Computed values

We ran r²SCAN-D4//ωB97X-D3(BJ) (ωB97X-V for some structures) on the gas-phase reaction MoCl5 + cyclo[CH2SiH2CH2SiH2] → Mo(CH2SiH2CH2SiH2Cl)Cl4 (second reactant: a molecular model of a carbosilane ring of two Si; surface modeled: a low-k organosilicate) (remark: not checked against measurements) and found that its activation enthalpy at 298 K (from separated reactants, doublet path) is 79.5 kJ/mol.
When the gas-phase reaction Mo(OtBu)4 → Mo(OH)(OtBu)3 + Me2C=CH2 is calculated with r²SCAN-D4//ωB97M-V (remark: not checked against measurements; the functionals disagree widely; a ground state's spin is unsure; the program warned about an electronic state; the products need a change of spin), the activation enthalpy at 298 K (one step) is 167.8 kJ/mol.
We ran ωB97M-V//ωB97X-D3(BJ) on the gas-phase silylation Hf(N(CH3)2)4 + SiH4 → Hf(N(CH3)2)3(SiH3) + HN(CH3)2 (remark: not checked against measurements) and found that its activation enthalpy at 298 K (from separated reactants, singlet path) is 110.2 kJ/mol.
We ran ωB97M-V//ωB97X-D3(BJ) on the gas-phase protolysis Mo(CH2CHCH2)Cp(CO)2 + N2H4 → Mo(CH2CHCH2)(NH2NH)(CO)2 + CpH (remark: this method missed its lab check on activation energies) and found that its activation enthalpy at 298 K (from separated reactants, singlet path) is 146.9 kJ/mol.
When the gas-phase reaction SiH3Me + H2O → SiH2Me(OH) + H2 is calculated with ωB97M(2)//PBE0-D3(BJ) (remark: not checked against measurements; the barrier from the reactants' complex may be much higher), the activation enthalpy at 298 K (one step, from separated reactants) is 156.0 kJ/mol.
We ran r²SCAN-D4//PBE0-D3(BJ) on the gas-phase reaction PH2(vinyl) → PH3 + C2H2 (remark: not checked against measurements) and found that its activation enthalpy at 298 K (one step) is 305.8 kJ/mol.
We ran ωB97M(2)//PBE0-D3(BJ) on the gas-phase reaction SeH(NiPr2) → SeH(NHiPr) + propene (remark: not checked against measurements) and found that its activation enthalpy at 298 K (one step) is 268.2 kJ/mol.
We ran r²SCAN-D4//PBE0-D3(BJ) on the gas-phase reaction TiCl4 + H2 → TiHCl3 + HCl (remark: not checked against measurements; the saddle lies below the separated products) and found that its activation enthalpy at 298 K (one step, from separated reactants) is 173.4 kJ/mol.